crystal, symmetry, functional, average DOS within approximately ±0.4 eV of the Fermi level [states/eV per atom]
La4Te7, "Cmm2, no. 35", LDA, 0.147